Calculated properties

compound, case, method, remark, quadrupole coupling C_Q of ¹⁷O [MHz]
low-density amorphous InGaZnO4 (5.24 g/cm³), "O atom (bonded to 2 In, 1 Ga and 1 Zn; to 1 In, 1 Ga and 1 Zn without the defect; 3.97 Å from the defect) at an O vacancy (charge 0; the missing O was bonded to 2 In and 2 Zn; nearest metals In at 2.1 Å, In at 2.1 Å, Zn at 2.5 Å, Zn at 2.6 Å and Ga at 3.7 Å)", HSE06 on r2SCAN geometries, such values missed their lab check; a learned potential made the glass; includes a lasting rearrangement of the glass, 2.26